We ran M11 on Ga2Na2O2SSe (Pm) and found that its theoretical largest gap near E_F is 7.877 eV and its theoretical energy of the lowest unoccupied state relative to the highest occupied state is 7.877 eV. When a neutral Se vacancy (site 1 of 2) in Zn2SSe (Pmc21) (32-atom cell) is calculated with HSE12s, the theoretical largest gap near E_F is 2.499 eV and the theoretical energy of the lowest unoccupied state relative to the highest occupied state is 2.499 eV.